Computed values

bare Cu(100) substrate, ordered monolayer of the phosphonic acid C18H39O3P (R-PO(OH)2 → RPO3H* + ½ H2, R = octadecyl), grafting density 5.26 molecules/nm², 2 per simulation cell by r²SCAN+rVV10 on rev-vdW-DF2 geometries (remark: not checked against measurements) => work function of the surface without the monolayer 4.66 eV